With r2SCAN molecular dynamics, we obtain for one impact of a neutral 25 eV Ar atom on hydroxylated m-HfO<sub>2</sub>(-111) (terminal OH 2.3 nm⁻², bridging OH 2.3 nm⁻²) with 4.6 nm⁻² of OH then replaced by F (incident along the normal, aimed at a point 0.1 Å from the highest Hf atom, on a line that passes 1.88 Å from F 0.6 Å above the top and 0.10 Å from Hf 0.4 Å below the top, slab at 0 K, at the moment of the greatest force on the projectile) (remark: one trajectory, not a mean) a force F exerted on the projectile of 76.8 eV/Å, a r<sub>NN</sub>(projectile–Hf) of 1.56 Å and a depth of the impinging particle referenced to the topmost atom of the host (positive downwards) of -1.13 Å.